ωB97M-V//ωB97X-D3(BJ) gives the gas-phase dissociation Et2S2⁺ → CH3CH2SSCH2CH2 + H⁺ (parent molecule: diethyl disulfide) (remark: not checked against measurements) a ΔE_diss(0 K) of 9.88 eV. ωB97M-V//ωB97X-D3(BJ) predicts that the gas-phase dissociation FeH(CO)2⁻ → Fe(CO)2⁻ + H (remark: not checked against measurements; unsure, as CCSD(T) disagrees; spin-contaminated; a ground state's spin is unsure) has a ΔE_diss(0 K) of 3.10 eV. ωB97M-V//ωB97X-D3(BJ) predicts that the gas-phase dissociation MgCl(NEt2)⁻ → MgCl + NEt2⁻ (remark: not checked against measurements) has a ΔE_diss(0 K) of 2.83 eV. ωB97M-V//ωB97X-D3(BJ) gives the gas-phase dissociation Hf(NHMe)(OMe)3⁺ → Hf(NHMe)(OMe)2⁺ + OCH3 (remark: not checked against measurements) a ΔE_diss(0 K) of 3.21 eV. ωB97M-V//ωB97X-D3(BJ) gives the CBrI⁺ + F dissociation pathway of isolated CFBrI⁺ (remark: not checked against measurements) a ΔE_diss(0 K) of 5.01 eV. ωB97M-V//ωB97X-D3(BJ) gives the gas-phase dissociation GaCl2(SMe)⁺ → GaCl2 + SMe⁺ (remark: not checked against measurements) a ΔE_diss(0 K) of 3.05 eV. ωB97M-V//ωB97X-D3(BJ) gives the SiBr₃⁺ + I dissociation pathway of isolated SiBr₃I⁺ (remark: not checked against measurements) a ΔE_diss(0 K) of 0.81 eV. ωB97M-V//ωB97X-D3(BJ) gives the gas-phase dissociation MoCl3Br⁺ → MoCl3⁺ + Br (remark: not checked against measurements) a ΔE_diss(0 K) of 2.85 eV.